{"formula": "ordered In0.5Al0.5P0.25As0.75", "sg": "Cm", "case": "(010) surface plane, 8.2 Å slab", "xc": "PBEsol+D3", "electron affinity [eV]": 3.96}
{"formula": "ordered Hf0.75Ti0.25Se2", "case": "sheet", "xc": "HSE06", "electron affinity [eV]": 5.03}
{"formula": "BN (boron nitride)", "sg": "P-6m2", "case": "sheet, 5L", "experiment": "BN (cubic, F-43m): electron affinity = -0.3 eV", "xc": "revPBE", "electron affinity [eV]": 1.24}
{"formula": "zinc blende tin carbide", "case": "(110) surface plane, 3.6 Å slab, dangling bonds saturated with H", "xc": "PBE+D3(BJ)", "electron affinity [eV]": 1.96}
{"formula": "Sn2GeSeTe2", "sg": "P3m1", "case": "(11-20) surface plane, 8.5 Å slab", "xc": "r2SCAN", "electron affinity [eV]": 3.97}
{"formula": "SnBiSbTe4", "sg": "R3m", "case": "sheet, 2L", "xc": "HSE06", "remark": "doubtful", "electron affinity [eV]": 4.27}
{"formula": "CdZnBr4", "sg": "C2/m", "case": "sheet, 2 layers", "xc": "PBE+D3", "electron affinity [eV]": 4.09}
{"formula": "Si3H", "sg": "P-3m1", "case": "sheet, 1 ML", "xc": "HSEsol", "electron affinity [eV]": 3.56}
{"formula": "GaAlInP3", "sg": "P3m1", "case": "(11-20) surface plane, 4.0 Å slab", "xc": "PBE", "electron affinity [eV]": 3.70}
{"formula": "Ga5AlP6", "sg": "Cm", "case": "(010) surface plane, 5.8 Å slab", "xc": "PBE", "electron affinity [eV]": 5.11}
{"formula": "BiTeI (bismuth telluroiodide)", "sg": "P3m1", "case": "sheet, 1 ML", "xc": "PBE+D3(BJ)", "remark": "doubtful", "electron affinity [eV]": 3.92}
{"formula": "InCu3O2", "sg": "R-3m", "case": "(0001) surface, 13.0 Å film", "xc": "PBE", "electron affinity [eV]": 3.93}
{"formula": "MoSSe", "case": "sheet", "xc": "r2SCAN", "electron affinity [eV]": 4.17}
{"formula": "Bi2Te2Se", "sg": "R3m", "case": "sheet, 1 layer", "xc": "HSE06@PBE", "remark": "doubtful", "electron affinity [eV]": 4.02}
{"formula": "Al2O3", "sg": "R-3", "case": "(11-20) surface, 9.6 Å film", "experiment": "Al2O3 (phase not stated): electron affinity = 1.92 eV", "xc": "LDA", "electron affinity [eV]": 4.06}
{"formula": "BeSiP2", "case": "(11-20) film, slab thickness of about 11 Å, surface indexed in the ordered cell", "xc": "LAK", "electron affinity [eV]": 5.05}
{"formula": "ordered In0.5Ga0.5S", "sg": "Pmn21", "case": "(100) surface plane, 5.7 Å slab", "xc": "PBEsol", "electron affinity [eV]": 5.00}
{"formula": "Tl3AsSe3", "sg": "R3m", "case": "(11-20) surface, 4.9 Å film", "xc": "HSE06@PBE", "electron affinity [eV]": 2.56}
{"formula": "PtPdSe2S2", "sg": "Pc", "case": "sheet, 1 ML", "xc": "PBEsol", "electron affinity [eV]": 4.44}
{"formula": "BaCaGa4P4", "sg": "P-3m1", "case": "(11-20) surface, 3.9 Å film", "xc": "PBE", "electron affinity [eV]": 2.61}
{"formula": "SiSe2", "sg": "I-42d", "case": "(110) surface, 12.1 Å film", "xc": "PBE", "electron affinity [eV]": 4.20}
{"formula": "HfSSe", "sg": "P2/m", "case": "sheet, 1 ML", "xc": "PBE0@PBE", "electron affinity [eV]": 4.50}
{"formula": "PtS2 (platinum disulfide)", "sg": "P-3m1", "case": "sheet, 4L", "xc": "PBEsol", "electron affinity [eV]": 4.75}
{"formula": "monoclinic aluminum niobate", "case": "(100) surface plane, 17.4 Å slab", "xc": "HSE06@PBE", "electron affinity [eV]": 3.71}